Computed values

Sc$_{3}$AsTe$_{2}$ [No. 12]
functional: the RPA on formation and cohesion (on r2SCAN's orbitals)
cohesive energy by the RPA: 4.55 eV per atom

NiO (nickel oxide) [No. 225]
functional: the RPA on formation and cohesion (on r2SCAN's orbitals)
cohesive energy by the RPA: 4.48 eV per atom
lab value: cohesive energy 219 kcal/mol

Pt-Sn compound Pt$_{7}$Sn [No. 225]
functional: the RPA on formation and cohesion (on r2SCAN's orbitals)
cohesive energy by the RPA: 5.52 eV per atom

half-Heusler TiNiSb
functional: the RPA on formation and cohesion (on r2SCAN's orbitals)
cohesive energy by the RPA: 4.39 eV per atom